Formula, Case, Functional, Remark, Result
the reaction CH3OH* → CH3* + OH* on Ir(211) precovered with 1.6 (Cp) per nm², 1.82 nm² cell, r2SCAN+rVV10//rev-vdW-DF2, the same calculation in rev-vdW-DF2 missed its lab check on clean surfaces' barriers; the clean surface's cell may differ in width, "energy of the transition state less that on the clean surface, both relative to the gas 0.11 eV"
Ni_n cluster (n = 4) on a clean wurtzite ZnO(10-10) slab, "lowest form found, unreacted with the surface", r2SCAN+rVV10, this method missed its lab check; the intact adatom is only metastable; rests on an intact structure that is metastable against reacting with the surface; the program warned about an electronic state; the flat form isn't level, energy to detach one atom as an isolated adatom 0.85 eV
model 2 of the SiO2/Si(111) interface, Si atom (bonded to 3 O at 1.61 to 1.63 Å and 1 Si at 2.34 Å; 4.0 Å from the defect's centre; 0.6 Å into the amorphous SiO2 from the interface) at a Si dangling bond (backed by three O) (charge 0; spin moment 1 μB; 1.2 Å into the amorphous SiO2 from the interface) in a stack, HSE06 ΔSCF, atoms' shifts narrowly missed their lab check; one small model of the interface; the mean of any spin-split line; the frozen core made Si's shifts 12% too large in test molecules, core-level Si 2p binding-energy shift (relative to the same atom without the defect) 0.01 eV
W in fcc Rh (at the Σ3 (112)[1-10] STGB), "substituting for Rh, 1.41 solute atoms per nm²", r2SCAN meta-GGA, the solute's site lies off the boundary plane, "shortest W-Rh distance 2.63 Å; Bader charge of the W solute 1.17 e; expansion normal to the boundary, relative to the clean one 0.01 Å"